1. boron incorporated interstitially at a Σ = 5 symmetric tilt boundary ((210) boundary plane, [001] rotation axis) in RuAl with the CsCl structure, 0.84 solute atoms per nm²: DFT-r2SCAN (remark: not checked against measurements) E_seg (best site, relative to the matching site in bulk RuAl, negative if bound) -1.20 eV